Simulation summary

Q: What does r²SCAN+rVV10 give for the etch step *PtCl2 + *Cl → PtCl3(g) (the Pt is an adatom, and takes Cl from the terrace) on Pt(111) with 0.9×10¹⁴ Cl/cm² on its terrace (periodic surface cell, 1.07 nm² in area) (remark: its electronic state is in doubt)?
A: The platinum-chlorine distance in the transition-state geometry, for the bond that forms is 2.50 Å, the Pt–Cl distance at the saddle point, shorter of two bonds broken by the reaction is 2.84 Å, the Pt-Cl interatomic distance at the saddle point, longer of two bonds the reaction breaks is 4.49 Å and the ω$_{imag}$ at the TS, lower bound on its absolute value is 116 cm-1.